Computed values

crystal; case; method; remark; thermodynamically stable charge state q at EF = Ev of bixbyite In2O3 [e]; equilibrium charge state (EF at the CBM of bixbyite-type In2O3) [e]
near-interface Cu_In defect in a-Al2O3/In2O3(001) (bixbyite); in the bixbyite In2O3 region, d = 3.7 Å from interface 1; hybrid DFT (HSE06); "one site in one model; shallow levels aren't counted"; 0.00; -1